crystal  space group  functional  remark  result  lab value
jarandolite CaB₃O₄(OH)₃  -  r2SCAN0  -  enthalpy of formation -2.3 eV per atom  -
Sr3Ca5Mn8O24  Pmc21  r2SCAN+U  -  highest magnetic moment on any atom 2.54 μB; magnetization 0.00 T; energy of the lowest non-ferromagnetic order relative to the ferromagnetic state -35 meV per magnetic atom  -
Ba₃ScRhBi₄  No. 8  r2SCAN  -  density 7.34 g/cm³; energy relative to competing phases 59 meV per atom; cohesive energy Ec 3.69 eV per atom; total DOS at the Fermi energy 0.34 per eV per atom  -
NiSb₂Te₅  No. 2  r2SCAN+rVV10  -  magnetic moment 0.0 Bohr magnetons per atom  -
BaZnTi₂N₄  No. 178  r2SCAN  -  cell volume per atom 17 Å³/atom  -
Cu₂Ga₅O₂N  No. 9  r2SCAN  -  enthalpy of formation -0.8 eV per atom  -
Mn₃SbAs  No. 156  HSE06+D3  -  theoretical bandgap 0.4 eV  -
CaYNiFeO₆  No. 7  r2SCAN+U  -  magnetic moment 0.5 Bohr magnetons per atom  -
Co₂Ni₄N  No. 65  r2SCAN  -  cell volume per atom 10 Å³/atom  -
RuWO₆  No. 2  a learned potential, on a structure that the potential relaxed and DFT didn't  -  equilibrium volume V0 from ML force field relaxation only (no DFT relaxation) 12.05 Å³/atom; MLIP formation energy (MLIP-relaxed structure, no DFT relaxation) -1.444 eV per atom; machine-learned force field energy above the hull of competing phases (MLFF-optimised geometry, not optimised by DFT) 75 meV per atom  -
Ca₅LaCo₆N₆  No. 11  r2SCAN+DMFT at 600 K with a fixed double counting  -  spectral weight on magnetic ions normalised to the total at the poorer edge of the DMFT energy gap, assigned 0 if there is no gap or a broad band sets it 0.00 %  -
LiMn₅Te₆  No. 162  r2SCAN  -  cell volume per atom 24 Å³/atom  -
Mn₃Ru₃GaGe  No. 187  r2SCAN  -  highest magnetic moment on any atom 3.64 μB; magnetization 0.00 T; modulus of the electron spin polarization P(EF) 0.00 %; energy of the lowest non-ferromagnetic order relative to the ferromagnetic state -129.3 meV per magnetic atom  -
Ru₃O₄  No. 227  r2SCAN  the magnetic order is undecided  highest magnetic moment on any atom 1.05 μB; magnetization 0.00 T; modulus of the electron spin polarization P(EF) 100 %  -
half-Heusler MnPtSn  F-43m  r2SCAN  -  density 10.25 g/cm³; cohesive energy Ec 4.61 eV per atom; total DOS at the Fermi energy 0.56 per eV per atom  -
Cu₅RuO₄  No. 12  r2SCAN  -  theoretical bandgap 0.0 eV  -
MoNBr₂  No. 40  r2SCAN+U+rVV10  -  energy by which the lowest altermagnetic ordering is favored over its best non-AM competitor -0.1 meV per magnetic atom  -
NiRh₃Al₄  No. 139  r2SCAN  -  cell volume per atom 13 Å³/atom  -
CaLaCuFeO₅  No. 99  r2SCAN+U  -  magnetic moment 0.0 Bohr magnetons per atom  -
Ba2CaGe2  Pnma  r2SCAN  -  enthalpy of formation -0.7 eV per atom  -
ZrNb₃C₄  No. 166  r2SCAN  -  modulus of rigidity 206 GPa; Young's modulus 499 GPa  -
Cd₃P₂  No. 148  HSE06  -  theoretical bandgap 0.4 eV  Cd3P2 (tetragonal, P42/nmc): band gap 0.5 eV (approximate value)
LaNi₂Pt₃  No. 191  r2SCAN  -  density 13.84 g/cm³; energy relative to competing phases -15 meV per atom; cohesive energy Ec 5.76 eV per atom; total DOS at the Fermi energy 0.76 per eV per atom  -
Sr₂HfZn  No. 123  r2SCAN  -  enthalpy of formation 0.1 eV per atom  -